crystal; symmetry; case; method; result
TiHCl2; C2/m; bands: r2scan; constrained RPA (on r2SCAN's bands without spin); "cRPA Hubbard U for the frontier d bands 4.5 eV; cRPA Hund's coupling J for the frontier d bands 0.38 eV; cRPA U/W ratio of the frontier d bands 1.05; ratio of the intersite electron-transfer energy cost to the hopping-induced orbital broadening 2.23"
V2SBr4; C2/c; bands: pbesol; constrained RPA (on PBEsol's bands without spin); "cRPA Hubbard U for the frontier d bands 2.5 eV; cRPA Hund's coupling J for the frontier d bands 0.35 eV; cRPA U/W ratio of the frontier d bands 2.17; ratio of the intersite electron-transfer energy cost to the hopping-induced orbital broadening 1.41"
potassium palladium fluoride (KPdF4); C2/c; bands: r2scan; constrained RPA (on r2SCAN's bands without spin); "cRPA Hubbard U for the frontier d bands 4.1 eV; cRPA Hund's coupling J for the frontier d bands 0.38 eV; cRPA U/W ratio of the frontier d bands 1.78; ratio of the intersite electron-transfer energy cost to the hopping-induced orbital broadening 2.71"
CuBr2 (copper(II) bromide); C2/m; -; constrained RPA (on PBEsol's bands without spin); "cRPA Hubbard U for the frontier d bands 1.9 eV; cRPA U/W ratio of the frontier d bands 1.94; ratio of the intersite electron-transfer energy cost to the hopping-induced orbital broadening 1.91"
AgF2 (silver(II) fluoride); Cmce; bands: r2scan; constrained RPA (on r2SCAN's bands without spin); "cRPA Hubbard U for the frontier d bands 3.1 eV; cRPA U/W ratio of the frontier d bands 1.77; ratio of the intersite electron-transfer energy cost to the hopping-induced orbital broadening 1.84"
VO2 (vanadium dioxide); Pca2_1; -; constrained RPA (on PBEsol's bands without spin); "cRPA Hubbard U for the frontier d bands 2.8 eV; cRPA Hund's coupling J for the frontier d bands 0.39 eV; cRPA U/W ratio of the frontier d bands 1.26; ratio of the intersite electron-transfer energy cost to the hopping-induced orbital broadening 0.96"
βII-lithium iron silicate; -; bands: r2scan; constrained RPA (on r2SCAN's bands without spin); "cRPA Hubbard U for the frontier d bands 5.9 eV; cRPA Hund's coupling J for the frontier d bands 0.53 eV; cRPA U/W ratio of the frontier d bands 2.60"
KVOF3; Amm2; -; constrained RPA (on PBEsol's bands without spin); "cRPA Hubbard U for the frontier d bands 5.7 eV; cRPA U/W ratio of the frontier d bands 4.27; ratio of the intersite electron-transfer energy cost to the hopping-induced orbital broadening 4.33"
lithium cobalt chloride (Li2CoCl4); Fd-3m; -; constrained RPA (on PBEsol's bands without spin); "cRPA Hubbard U for the frontier d bands 4.6 eV; cRPA Hund's coupling J for the frontier d bands 0.47 eV; cRPA U/W ratio of the frontier d bands 6.50; ratio of the intersite electron-transfer energy cost to the hopping-induced orbital broadening 8.71"
V4S9I4; P4/nmm; bands: r2scan; constrained RPA (on r2SCAN's bands without spin); "cRPA Hubbard U for the frontier d bands 1.7 eV; cRPA U/W ratio of the frontier d bands 2.74; ratio of the intersite electron-transfer energy cost to the hopping-induced orbital broadening 2.21"
franklinite (zinc ferrite); -; bands: r2scan; constrained RPA (on r2SCAN's bands without spin); "cRPA Hubbard U for the frontier d bands 4.3 eV; cRPA Hund's coupling J for the frontier d bands 0.51 eV; cRPA U/W ratio of the frontier d bands 1.12; ratio of the intersite electron-transfer energy cost to the hopping-induced orbital broadening 2.66"
tolbachite (copper(II) chloride); -; -; constrained RPA (on PBEsol's bands without spin); "cRPA Hubbard U for the frontier d bands 2.7 eV; cRPA U/W ratio of the frontier d bands 3.30; ratio of the intersite electron-transfer energy cost to the hopping-induced orbital broadening 3.28"
NiHPO4·3H2O; P1; -; constrained RPA (on PBEsol's bands without spin); "cRPA Hubbard U for the frontier d bands 4.8 eV; cRPA Hund's coupling J for the frontier d bands 0.60 eV; cRPA U/W ratio of the frontier d bands 10.53; ratio of the intersite electron-transfer energy cost to the hopping-induced orbital broadening 9.57"
rubidium manganese fluoride (Rb2MnF5); P4/mmm; bands: r2scan; constrained RPA (on r2SCAN's bands without spin); "cRPA Hubbard U for the frontier d bands 7.1 eV; cRPA Hund's coupling J for the frontier d bands 0.54 eV; cRPA U/W ratio of the frontier d bands 2.27; ratio of the intersite electron-transfer energy cost to the hopping-induced orbital broadening 14.72"
CrF3 (chromium(III) fluoride); I4_132; -; constrained RPA (on PBEsol's bands without spin); "cRPA Hubbard U for the frontier d bands 6.2 eV; cRPA Hund's coupling J for the frontier d bands 0.51 eV; cRPA U/W ratio of the frontier d bands 8.51; ratio of the intersite electron-transfer energy cost to the hopping-induced orbital broadening 11.18"
lithium titanium chloride (LiTiCl4); I-4m2; -; constrained RPA (on PBEsol's bands without spin); "cRPA Hubbard U for the frontier d bands 3.1 eV; cRPA Hund's coupling J for the frontier d bands 0.37 eV; cRPA U/W ratio of the frontier d bands 2.40; ratio of the intersite electron-transfer energy cost to the hopping-induced orbital broadening 2.19"
Ba2NiTeO6; R-3m; bands: r2scan; constrained RPA (on r2SCAN's bands without spin); "cRPA Hubbard U for the frontier d bands 3.8 eV; cRPA Hund's coupling J for the frontier d bands 0.53 eV; cRPA U/W ratio of the frontier d bands 3.87; ratio of the intersite electron-transfer energy cost to the hopping-induced orbital broadening 3.74"
calcium molybdenum oxide (Ca2MoO4); C2/m; -; constrained RPA (on PBEsol's bands without spin); "cRPA Hubbard U for the frontier d bands 3.1 eV; cRPA Hund's coupling J for the frontier d bands 0.28 eV; cRPA U/W ratio of the frontier d bands 1.99; ratio of the intersite electron-transfer energy cost to the hopping-induced orbital broadening 1.94"
potassium sodium iron fluoride (K2NaFeF6); Fm-3m; -; constrained RPA (on PBEsol's bands without spin); "cRPA Hubbard U for the frontier d bands 6.5 eV; cRPA Hund's coupling J for the frontier d bands 0.53 eV; cRPA U/W ratio of the frontier d bands 3.99; ratio of the intersite electron-transfer energy cost to the hopping-induced orbital broadening 31.25"